Relaxed structures from a DFT study of Cr on Ga's site at the Ga core of the Lomer edge dislocation in GaAs (F-43m)

They can include metastable forms and reference structures, such as a clean host or a free molecule. Learned potentials proposed many of the starting structures, and made any amorphous part.

The defect in the dipole's cell (As280CrGa279, net moment 3 μB), relaxed in r2SCAN:
560
Lattice="19.9079 -20.1493 -2.0116 19.9108 20.1493 1.9971 0 0 16.0337" pbc="T T T"
Ga 19.948 -18.004 -0.007
As 22.04 -16.566 -0.008
As 18.07 -16.513 -0.008
Ga 20.439 -12.252 -0.008
Ga 24.43 -12.284 -0.009
Ga 16.544 -12.144 -0.006
Ga 12.63 -11.979 -0.005
As 26.507 -10.879 -0.009
As 18.531 -10.757 -0.007
As 22.453 -10.816 -0.009
As 10.615 -10.673 -0.004
As 14.637 -10.68 -0.006
Ga 8.643 -6.669 -0.003
Ga 12.607 -6.675 -0.006
Ga 16.507 -6.569 -0.006
Ga 20.382 -6.493 -0.008
Ga 24.382 -6.471 -0.01
Ga 28.47 -6.377 -0.011
Ga 32.584 -6.377 -0.012
As 10.628 -5.358 -0.004
As 6.734 -5.223 -0.003
As 14.514 -5.228 -0.006
As 18.377 -5.06 -0.006
As 22.325 -5.034 -0.008
As 26.359 -4.976 -0.01
As 34.697 -4.975 -0.012
As 30.527 -4.853 -0.011
Ga 9.41 -1.239 -0.004
Ga 11.862 -1.181 -0.004
Cr 15.456 -0.863 -0.008
Ga 5.564 -0.818 -0.001
Ga 19.643 -0.765 -0.008
Ga 1.545 -0.742 0
Ga 23.709 -0.703 -0.009
Ga 37.325 -0.699 -0.014
Ga 27.811 -0.621 -0.01
Ga 33.231 -0.621 -0.012
As 16.197 -2.22 1.935
As 19.555 -19.406 1.997
Ga 18.289 -15.097 1.997
Ga 22.255 -15.143 1.996
As 20.326 -13.675 1.997
As 24.343 -13.737 1.996
As 16.474 -13.521 1.998
Ga 18.532 -9.365 1.999
Ga 22.459 -9.373 1.997
Ga 26.5 -9.391 1.995
Ga 30.524 -9.398 1.994
Ga 10.618 -9.33 2
Ga 14.629 -9.335 1.998
As 8.611 -8.013 2
As 12.628 -8.017 1.998
As 16.581 -7.938 1.998
As 20.477 -7.91 1.999
As 24.465 -7.93 1.995
As 28.512 -7.873 1.994
Ga 10.648 -4.015 1.992
Ga 6.858 -3.86 1.999
Ga 14.43 -3.841 1.984
Ga 18.193 -3.665 2.01
Ga 22.138 -3.602 1.995
Ga 26.222 -3.52 1.993
Ga 34.833 -3.52 1.992
Ga 30.527 -3.36 1.993
As 8.811 -2.511 1.999
As 12.473 -2.49 1.99
As 5.132 -2.212 2.002
As 20.059 -2.162 1.996
As 24.061 -2.119 1.995
As 36.996 -2.118 1.991
As 28.223 -2.023 1.994
As 32.829 -2.024 1.992
Ga 8.173 1.919 2.006
Ga 12.957 1.977 2.008
Ga 4.05 2.099 2.004
Ga 17.124 2.062 1.975
Ga 21.174 2.136 1.99
Ga 25.12 2.204 1.995
Ga 35.921 2.205 1.99
Ga 28.788 2.68 1.994
Ga 32.255 2.681 1.992
As 10.571 3.151 2.016
As 6.232 3.472 2.002
As 14.96 3.472 2.003
As 19.061 3.548 1.979
As 23.054 3.629 1.994
As 26.763 3.929 1.994
As 34.279 3.931 1.991
As 30.521 4.277 1.993
Ga 8.594 7.729 2.003
Ga 12.628 7.723 2.001
Ga 16.707 7.864 1.997
Ga 20.698 7.893 1.995
Ga 24.596 8.006 1.995
Ga 28.511 8.171 1.994
As 10.614 9.249 2.001
As 14.629 9.266 1.999
As 18.687 9.334 1.998
As 22.607 9.39 1.995
As 26.503 9.471 1.995
Ga 24.649 13.585 1.995
Ga 16.768 13.681 1.999
Ga 20.779 13.674 1.997
As 18.828 15.122 1.998
As 22.792 15.113 1.996
Ga 19.949 -18.005 4.001
As 22.043 -16.567 4
As 18.072 -16.514 4.001
Ga 20.439 -12.252 4.002
Ga 24.431 -12.284 4.001
Ga 16.544 -12.144 4.003
Ga 12.63 -11.979 4.003
As 26.507 -10.878 4.001
As 18.531 -10.758 4.003
As 22.453 -10.816 4.001
As 10.615 -10.673 4.004
As 14.637 -10.68 4.003
Ga 8.643 -6.667 4.001
Ga 12.607 -6.665 3.995
Ga 16.5 -6.568 4.002
Ga 20.38 -6.489 4.005
Ga 24.38 -6.469 3.999
Ga 28.469 -6.375 3.998
Ga 32.584 -6.376 3.997
As 10.626 -5.35 3.998
As 6.733 -5.222 4.004
As 14.516 -5.212 3.993
As 18.369 -5.059 4.014
As 22.322 -5.031 4.001
As 26.357 -4.974 3.998
As 34.697 -4.975 3.996
As 30.526 -4.853 3.997
Ga 9.409 -1.233 4.003
Ga 11.845 -1.227 4.001
Ga 5.559 -0.82 4.008
Ga 15.682 -0.827 3.96
Ga 19.691 -0.751 3.995
Ga 1.543 -0.743 4.008
Ga 23.725 -0.7 3.998
Ga 37.324 -0.699 3.995
Ga 27.816 -0.621 3.998
Ga 33.232 -0.621 3.996
As 7.754 0.531 4.007
As 13.479 0.55 3.978
As 3.679 0.694 4.008
As 17.552 0.693 3.996
As 21.581 0.741 3.998
As 25.619 0.816 3.999
As 35.429 0.817 3.994
As 29.281 1.342 3.998
As 31.768 1.344 3.996
Ga 10.595 4.66 4.018
Ga 6.398 4.913 4.009
Ga 14.824 4.915 4.002
Ga 18.867 4.984 3.989
Ga 22.844 5.047 3.997
Ga 26.676 5.304 3.998
Ga 34.37 5.305 3.996
Ga 30.523 5.577 3.997
As 8.568 6.231 4.011
As 12.644 6.221 4.007
As 16.791 6.411 4.001
As 20.799 6.459 3.993
As 24.66 6.626 3.998
As 28.513 6.836 3.998
As 32.533 6.836 3.996
Ga 14.643 10.756 4.003
Ga 18.689 10.781 4.001
Ga 22.612 10.786 3.999
Ga 26.519 10.818 3.998
As 16.68 12.22 4.003
As 20.673 12.249 4.001
As 24.565 12.215 3.999
As 12.632 12.276 4.004
Ga 22.991 16.526 4.001
Ga 19.017 16.554 4.002
As 21.1 18.001 4.001
As 19.555 -19.406 6.005
Ga 18.29 -15.098 6.005
Ga 22.257 -15.143 6.005
As 20.327 -13.676 6.005
As 24.346 -13.739 6.003
As 16.475 -13.521 6.007
Ga 18.53 -9.363 6.006
Ga 22.457 -9.371 6.006
Ga 26.497 -9.388 6.003
Ga 30.525 -9.397 6.001
Ga 10.619 -9.325 6.006
Ga 14.625 -9.334 6.007
As 8.61 -8.011 6.007
As 12.629 -8.008 6.003
As 16.577 -7.935 6.007
As 20.474 -7.907 6.01
As 24.462 -7.927 6.003
As 28.511 -7.872 6.002
Ga 10.622 -4.023 6.006
Ga 6.85 -3.861 6.008
Ga 14.39 -3.862 6.004
Ga 18.161 -3.627 6.002
Ga 22.13 -3.598 6.003
Ga 26.219 -3.519 6.002
Ga 34.832 -3.52 6
Ga 30.525 -3.36 6.001
As 8.796 -2.508 6.006
As 12.446 -2.507 6.006
As 5.124 -2.213 6.011
As 16.11 -2.211 5.99
As 20.048 -2.15 6.004
As 24.057 -2.118 6.003
As 36.994 -2.118 5.999
As 28.222 -2.023 6.002
As 32.828 -2.023 6
Ga 8.187 1.914 6.01
Ga 13.054 1.908 5.999
Ga 4.054 2.098 6.012
Ga 17.172 2.094 6.004
Ga 21.188 2.141 6.003
Ga 25.127 2.204 6.004
Ga 35.922 2.205 5.999
Ga 28.791 2.68 6.002
Ga 32.258 2.681 6.001
As 10.613 3.114 6.007
As 6.24 3.468 6.011
As 14.99 3.471 6.006
As 19.092 3.577 6.004
As 23.065 3.633 6.004
As 26.768 3.931 6.003
As 34.281 3.932 6
As 30.524 4.277 6.001
Ga 8.594 7.729 6.014
Ga 12.631 7.723 6.01
Ga 16.71 7.864 6.006
Ga 20.697 7.888 6
Ga 24.596 8.005 6.002
Ga 28.511 8.171 6.002
As 10.615 9.248 6.01
As 14.631 9.266 6.008
As 18.689 9.334 6.006
As 22.605 9.387 6.001
As 26.503 9.47 6.002
Ga 24.649 13.585 6.003
Ga 16.768 13.68 6.007
Ga 20.779 13.673 6.005
As 18.828 15.122 6.006
As 22.792 15.112 6.004
Ga 19.949 -18.005 8.01
As 22.043 -16.567 8.008
As 18.072 -16.514 8.009
Ga 20.438 -12.252 8.009
Ga 24.432 -12.286 8.007
Ga 16.542 -12.143 8.011
Ga 12.628 -11.978 8.012
As 26.507 -10.878 8.004
As 18.53 -10.757 8.01
As 22.453 -10.818 8.007
As 10.617 -10.666 8.013
As 14.635 -10.679 8.011
Ga 8.637 -6.671 8.013
Ga 12.6 -6.67 8.011
Ga 16.498 -6.565 8.01
Ga 20.367 -6.476 8.009
Ga 24.376 -6.468 8.007
Ga 28.467 -6.375 8.006
Ga 32.583 -6.377 8.005
As 10.619 -5.356 8.012
As 6.73 -5.222 8.013
As 14.507 -5.221 8.011
As 18.353 -5.037 8.01
As 22.317 -5.028 8.008
As 26.355 -4.974 8.006
As 34.696 -4.975 8.004
As 30.525 -4.853 8.005
Ga 9.402 -1.236 8.012
Ga 11.837 -1.236 8.013
Ga 5.557 -0.821 8.015
Ga 15.675 -0.82 8.01
Ga 1.543 -0.743 8.016
Ga 19.69 -0.746 8.009
Ga 23.726 -0.7 8.008
Ga 37.324 -0.699 8.003
Ga 27.817 -0.621 8.007
Ga 33.232 -0.621 8.005
As 7.753 0.532 8.014
As 13.482 0.534 8.011
As 3.679 0.694 8.016
As 17.553 0.692 8.009
As 21.584 0.742 8.009
As 25.621 0.816 8.008
As 35.429 0.816 8.003
As 29.282 1.342 8.006
As 31.769 1.344 8.005
Ga 10.615 4.636 8.013
Ga 6.403 4.911 8.014
Ga 14.829 4.911 8.011
Ga 18.88 5.002 8.01
Ga 22.85 5.05 8.009
Ga 26.679 5.306 8.007
Ga 34.37 5.305 8.005
Ga 30.524 5.577 8.006
As 8.58 6.218 8.013
As 12.65 6.216 8.012
As 16.794 6.411 8.011
As 20.81 6.47 8.01
As 24.664 6.629 8.008
As 28.516 6.838 8.008
As 32.534 6.836 8.005
Ga 14.644 10.756 8.012
Ga 18.691 10.78 8.011
Ga 22.61 10.781 8.008
Ga 26.519 10.818 8.006
As 16.681 12.22 8.011
As 20.674 12.248 8.009
As 24.563 12.213 8.007
As 12.632 12.276 8.012
Ga 22.986 16.524 8.009
Ga 19.015 16.553 8.01
As 21.096 18.001 8.009
As 19.555 -19.406 10.014
Ga 18.289 -15.098 10.013
Ga 22.255 -15.143 10.012
As 20.326 -13.675 10.013
As 24.343 -13.738 10.011
As 16.474 -13.521 10.015
Ga 18.53 -9.363 10.014
Ga 22.457 -9.371 10.009
Ga 26.499 -9.39 10.009
Ga 30.524 -9.398 10.008
Ga 10.62 -9.325 10.019
Ga 14.625 -9.334 10.015
As 8.611 -8.01 10.021
As 12.629 -8.007 10.019
As 16.577 -7.935 10.014
As 20.474 -7.907 10.008
As 24.463 -7.929 10.01
As 28.511 -7.872 10.01
Ga 10.622 -4.024 10.018
Ga 6.85 -3.861 10.018
Ga 14.39 -3.862 10.017
Ga 18.161 -3.627 10.017
Ga 22.13 -3.598 10.013
Ga 26.219 -3.519 10.011
Ga 34.832 -3.52 10.009
Ga 30.525 -3.36 10.01
As 8.796 -2.508 10.018
As 12.446 -2.507 10.019
As 5.124 -2.213 10.019
As 16.11 -2.211 10.029
As 20.048 -2.15 10.015
As 24.057 -2.118 10.013
As 36.994 -2.118 10.007
As 28.222 -2.023 10.011
As 32.828 -2.024 10.009
Ga 8.187 1.914 10.018
Ga 13.054 1.908 10.023
Ga 4.055 2.098 10.02
Ga 17.171 2.094 10.015
Ga 21.188 2.14 10.015
Ga 25.127 2.204 10.013
Ga 35.922 2.205 10.007
Ga 28.791 2.68 10.01
Ga 32.258 2.681 10.009
As 10.613 3.114 10.018
As 6.24 3.467 10.018
As 14.99 3.471 10.016
As 19.092 3.576 10.016
As 23.065 3.633 10.014
As 26.768 3.931 10.011
As 34.281 3.931 10.009
As 30.524 4.277 10.01
Ga 8.594 7.729 10.012
Ga 12.631 7.723 10.015
Ga 16.711 7.864 10.016
Ga 20.697 7.888 10.019
Ga 24.597 8.007 10.013
Ga 28.513 8.175 10.011
As 10.615 9.248 10.015
As 14.631 9.266 10.016
As 18.689 9.334 10.016
As 22.606 9.388 10.015
As 26.504 9.473 10.012
Ga 24.647 13.584 10.011
Ga 16.767 13.68 10.016
Ga 20.777 13.672 10.014
As 18.827 15.121 10.014
As 22.789 15.111 10.013
Ga 19.947 -18.005 12.018
As 22.04 -16.566 12.017
As 18.07 -16.514 12.018
Ga 20.439 -12.252 12.016
Ga 24.43 -12.285 12.014
Ga 16.543 -12.144 12.018
Ga 12.629 -11.979 12.02
As 26.506 -10.879 12.014
As 18.531 -10.757 12.017
As 22.453 -10.816 12.014
As 10.615 -10.672 12.02
As 14.637 -10.68 12.018
Ga 8.643 -6.666 12.026
Ga 12.608 -6.665 12.027
Ga 16.501 -6.568 12.019
Ga 20.38 -6.489 12.012
Ga 24.38 -6.47 12.014
Ga 28.469 -6.376 12.014
Ga 32.584 -6.377 12.013
As 10.626 -5.35 12.027
As 6.734 -5.221 12.024
As 14.516 -5.213 12.028
As 18.369 -5.059 12.006
As 22.323 -5.032 12.015
As 26.357 -4.975 12.015
As 34.696 -4.975 12.013
As 30.526 -4.853 12.014
Ga 9.41 -1.233 12.021
Ga 11.845 -1.228 12.024
Ga 5.559 -0.82 12.023
Ga 19.691 -0.751 12.024
Ga 1.543 -0.743 12.024
Ga 23.725 -0.7 12.018
Ga 37.324 -0.699 12.012
Ga 27.816 -0.621 12.015
Ga 33.232 -0.621 12.013
As 7.754 0.53 12.022
As 13.479 0.551 12.044
As 3.68 0.694 12.025
As 17.553 0.693 12.022
As 21.581 0.741 12.02
As 25.619 0.816 12.017
As 35.429 0.816 12.011
As 29.281 1.342 12.014
As 31.768 1.344 12.014
Ga 10.595 4.66 12.007
Ga 6.398 4.912 12.02
Ga 14.824 4.915 12.02
Ga 18.867 4.984 12.031
Ga 22.845 5.047 12.02
Ga 26.677 5.305 12.015
Ga 34.369 5.305 12.013
Ga 30.523 5.577 12.014
As 8.568 6.231 12.015
As 12.644 6.221 12.017
As 16.791 6.411 12.02
As 20.8 6.459 12.026
As 24.66 6.627 12.017
As 28.514 6.838 12.014
As 32.533 6.836 12.013
Ga 14.643 10.756 12.02
Ga 18.689 10.781 12.02
Ga 22.613 10.787 12.018
Ga 26.52 10.82 12.017
As 16.68 12.22 12.02
As 20.673 12.249 12.019
As 24.566 12.217 12.017
As 12.631 12.276 12.02
Ga 22.986 16.524 12.017
Ga 19.015 16.553 12.019
As 21.097 18.001 12.018
Ga 15.683 -0.827 12.059
As 19.556 -19.406 14.022
Ga 18.289 -15.097 14.022
Ga 22.254 -15.143 14.021
As 20.326 -13.674 14.021
As 24.342 -13.736 14.02
As 16.474 -13.52 14.023
Ga 18.532 -9.365 14.022
Ga 22.459 -9.373 14.019
Ga 26.499 -9.391 14.019
Ga 30.524 -9.398 14.018
Ga 10.618 -9.33 14.025
Ga 14.628 -9.335 14.023
As 8.61 -8.013 14.027
As 12.628 -8.017 14.024
As 16.581 -7.938 14.023
As 20.477 -7.91 14.019
As 24.465 -7.93 14.019
As 28.511 -7.873 14.018
Ga 10.649 -4.015 14.033
Ga 6.859 -3.86 14.029
Ga 14.431 -3.841 14.037
Ga 18.194 -3.665 14.012
Ga 22.139 -3.603 14.021
Ga 26.223 -3.52 14.02
Ga 34.833 -3.52 14.017
Ga 30.527 -3.36 14.018
As 8.812 -2.511 14.026
As 12.474 -2.489 14.036
As 5.133 -2.212 14.029
As 20.06 -2.162 14.022
As 24.061 -2.119 14.021
As 36.995 -2.118 14.016
As 28.223 -2.023 14.02
As 32.829 -2.024 14.017
Ga 8.173 1.919 14.023
Ga 12.956 1.977 14.014
Ga 4.05 2.099 14.028
Ga 17.124 2.062 14.044
Ga 21.174 2.136 14.027
Ga 25.12 2.204 14.021
Ga 35.92 2.205 14.015
Ga 28.788 2.68 14.018
Ga 32.255 2.681 14.018
As 10.571 3.152 14.009
As 6.232 3.471 14.026
As 14.96 3.472 14.019
As 19.062 3.548 14.041
As 23.054 3.629 14.024
As 26.764 3.93 14.019
As 34.279 3.931 14.017
As 30.521 4.277 14.018
Ga 8.594 7.729 14.024
Ga 12.628 7.723 14.023
Ga 16.708 7.864 14.025
Ga 20.698 7.893 14.023
Ga 24.596 8.006 14.021
Ga 28.511 8.171 14.019
As 10.614 9.249 14.024
As 14.629 9.266 14.024
As 18.687 9.334 14.024
As 22.607 9.391 14.021
As 26.503 9.471 14.02
Ga 24.65 13.587 14.021
Ga 16.768 13.681 14.024
Ga 20.778 13.674 14.023
As 18.827 15.122 14.023
As 22.792 15.113 14.022
As 16.198 -2.22 14.084
As 7.763 0.535 16.031
As 17.427 0.57 16.026
As 3.682 0.694 16.033
As 13.409 0.683 16.027
As 21.548 0.726 16.026
As 25.607 0.814 16.025
As 35.429 0.816 16.02
As 29.277 1.342 16.023
As 31.765 1.343 16.022
Ga 10.596 4.658 16.029
Ga 6.396 4.913 16.031
Ga 14.819 4.91 16.028
Ga 18.871 4.997 16.027
Ga 22.845 5.049 16.026
Ga 26.676 5.304 16.023
Ga 34.37 5.305 16.021
Ga 30.523 5.577 16.022
As 8.568 6.229 16.03
As 12.642 6.221 16.029
As 16.787 6.409 16.028
As 20.803 6.466 16.026
As 24.66 6.627 16.024
As 28.513 6.837 16.023
As 32.533 6.836 16.021
Ga 14.642 10.756 16.029
Ga 18.689 10.781 16.028
Ga 22.612 10.786 16.025
Ga 26.518 10.818 16.024
As 16.68 12.22 16.028
As 20.673 12.249 16.027
As 24.565 12.215 16.025
As 12.631 12.276 16.029
Ga 22.992 16.526 16.026
Ga 19.017 16.554 16.027
As 21.1 18.001 16.026
